{"formula": "In₃₂As₂₄P₈Cl", "sg": "Imm2", "case": "nonmagnetic calculation", "xc": "r2SCAN+rVV10", "cell volume per atom [Å3/atom]": 27.4}
{"formula": "ZnInGaO₄", "sg": "C2/m", "xc": "DFT-r2SCAN", "bulk modulus B0 [GPa]": 176}
{"formula": "AgHg₂GaTe₄", "sg": "I4̄", "xc": "r2SCAN+rVV10", "G [GPa]": 15, "modulus of elasticity [GPa]": 40}
{"formula": "ScTi", "sg": "Pbcm", "case": "(100) face", "xc": "r2SCAN+rVV10", "surface formation energy [J m-2]": 1.09}
{"formula": "Y₂CTe", "sg": "R3̄m", "xc": "DFT-r2SCAN", "net magnetic moment μ [μB/atom]": 0.00}
{"formula": "SrOs2B2", "sg": "I4/mmm", "xc": "DFT-HSE06", "calculated electronic band gap [eV]": 0.00}
{"formula": "In2S3", "sg": "I41/amd", "case": "Si on S's site", "xc": "r2SCAN, against HSE06's band edges", "donor level below the CBM [eV]": 0.24}
{"formula": "Dy3Se4", "sg": "I-43d", "xc": "DFT-r2SCAN", "cell volume per atom [Å3/atom]": 23.2}
{"formula": "Sr3Al2O6", "sg": "R3c", "xc": "the study of doping limits (r2SCAN, against HSE06's band edges)", "p-type doping limit above the VBM [eV]": 1.60}
{"formula": "TiCo₄Be₃", "sg": "P4/mmm", "xc": "DFT-r2SCAN", "cell volume per atom [Å3/atom]": 9.6}
{"formula": "NaCaLuF₆", "sg": "Imm2", "xc": "r2SCAN+U ΔSCF, scaled to measurement", "predicted lowest Ce³⁺ 4f → 5d excitation energy [eV]": 4.05}
{"formula": "Na2MgTe2", "sg": "Ibam", "xc": "DFT-r2SCAN", "density [g/cm^3]": 3.46, "formation energy ΔEcp relative to the most competing phases [meV per atom]": 17, "E_coh [eV/atom]": 2.77}
{"formula": "CsGaS2-mC16", "sg": "C2/c", "xc": "QSGW with the vertex", "Eg (QSGW with vertex corrections) [eV]": 5.49, "vertex-corrected QSGW direct band gap [eV]": 5.51}
{"formula": "BaTe2O6", "sg": "Cmcm", "xc": "DFT-PBEsol", "area-averaged γ of the equilibrium crystal shape (ECS) [J m-2]": 0.624, "largest {hkl} Wulff area fraction [%]": 37, "Wulff shape flatness": 1.05, "elongation ratio of the Wulff shape": 1.25, "Wulff crystal sphericity": 0.92, "E_f of a 5 nm nanoparticle [eV/atom]": -1.529}
{"formula": "wurtzite MgSe", "sg": "P6₃mc", "xc": "G0W0 from r2SCAN (with r2SCAN's spin-orbit coupling added)", "calculated minimum direct band gap (G0W0+SOC) [eV]": 4.51, "calculated ΔEg (direct minus fundamental, SOC-corrected G0W0) [eV]": 0.00}
{"formula": "CaTeO₃", "sg": "P2₁", "case": "(101) face", "xc": "DFT-r2SCAN", "surface formation energy [J m-2]": 0.38}